Calculations on MgZrNiCu [F4̄3m] with DFT-r2SCAN yield an average QTAIM atomic volume of Mg of 5.5 Å3, an average QTAIM atomic volume of Zr of 14.9 Å3, an average QTAIM atomic volume of Ni of 21.3 Å3 and an average QTAIM atomic volume of Cu of 20.2 Å3.
With r2SCAN+U+rVV10, we obtain for CsTlMoBr6 [P-31c] an average QTAIM atomic volume of Cs of 39.7 Å3, an average QTAIM atomic volume of Tl of 25.4 Å3, an average QTAIM atomic volume of Mo of 15.1 Å3 and an average QTAIM atomic volume of Br of 39.3 Å3.
With r2SCAN+rVV10, we obtain for C₁₅H₂₀BrNO₃ [P2₁] an average QTAIM atomic volume of C of 8.8 Å3, an average QTAIM atomic volume of H of 6.5 Å3, an average QTAIM atomic volume of O of 16.0 Å3, an average QTAIM atomic volume of N of 11.2 Å3 and an average QTAIM atomic volume of Br of 37.2 Å3.
Calculations on Ni₂S [C2/c] with DFT-r2SCAN yield an average QTAIM atomic volume of Ni of 11.5 Å3 and an average QTAIM atomic volume of S of 15.8 Å3.
With r2SCAN+rVV10, we obtain for Ag3AuTe2 [P-1] an average QTAIM atomic volume of Ag of 19.1 Å3, an average QTAIM atomic volume of Au of 21.8 Å3 and an average QTAIM atomic volume of Te of 30.2 Å3.
With DFT-r2SCAN, we obtain for Sc₂Pt₉Ag [P4/mmm] an average QTAIM atomic volume of Sc of 9.0 Å3, an average QTAIM atomic volume of Pt of 17.4 Å3 and an average QTAIM atomic volume of Ag of 13.7 Å3.
Calculations on UVSe₃ [Pnma] with DFT-r2SCAN yield an average QTAIM atomic volume of U of 20.4 Å3, an average QTAIM atomic volume of V of 11.4 Å3 and an average QTAIM atomic volume of Se of 27.1 Å3.
Calculations on Na₄Co₇(PO₄)₆ [Cm] with r2SCAN+U yield an average QTAIM atomic volume of Na of 9.3 Å3, an average QTAIM atomic volume of Co of 9.5 Å3, an average QTAIM atomic volume of P of 2.8 Å3 and an average QTAIM atomic volume of O of 14.5 Å3.
With DFT-r2SCAN, we obtain for NaGd(SO4)2 [P21/m] an average QTAIM atomic volume of Na of 8.7 Å3, an average QTAIM atomic volume of Gd of 14.3 Å3, an average QTAIM atomic volume of S of 3.4 Å3 and an average QTAIM atomic volume of O of 15.7 Å3.
With DFT-r2SCAN, we obtain for Sb₂(HPO₃)₃ [P1̄] an average QTAIM atomic volume of Sb of 20.0 Å3, an average QTAIM atomic volume of H of 10.3 Å3, an average QTAIM atomic volume of P of 3.7 Å3 and an average QTAIM atomic volume of O of 16.3 Å3.
Calculations on BaLaCuTeSe₂ [Pnma] with r2SCAN+rVV10 yield an average QTAIM atomic volume of Ba of 26.4 Å3, an average QTAIM atomic volume of La of 22.5 Å3, an average QTAIM atomic volume of Cu of 15.2 Å3, an average QTAIM atomic volume of Te of 39.9 Å3 and an average QTAIM atomic volume of Se of 31.7 Å3.
With DFT-r2SCAN, we obtain for Sr₃LaCd₄ [P4/mmm] an average QTAIM atomic volume of Sr of 22.6 Å3, an average QTAIM atomic volume of La of 27.6 Å3 and an average QTAIM atomic volume of Cd of 40.7 Å3.
Calculations on CoNi₂Pt [Pmm2] with DFT-r2SCAN yield an average QTAIM atomic volume of Co of 10.2 Å3, an average QTAIM atomic volume of Ni of 10.6 Å3 and an average QTAIM atomic volume of Pt of 16.4 Å3.
Calculations on Y₄Ga₂S [C2/m] with DFT-r2SCAN yield an average QTAIM atomic volume of Y of 19.4 Å3, an average QTAIM atomic volume of Ga of 33.8 Å3 and an average QTAIM atomic volume of S of 27.3 Å3.
Calculations on Sc₂Rh₂In₃ [C2/m] with DFT-r2SCAN yield an average QTAIM atomic volume of Sc of 12.1 Å3, an average QTAIM atomic volume of Rh of 24.1 Å3 and an average QTAIM atomic volume of In of 22.1 Å3.
Calculations on CuGeSe₃ [C2/m] with r2SCAN+rVV10 yield an average QTAIM atomic volume of Cu of 13.6 Å3, an average QTAIM atomic volume of Ge of 15.9 Å3 and an average QTAIM atomic volume of Se of 28.4 Å3.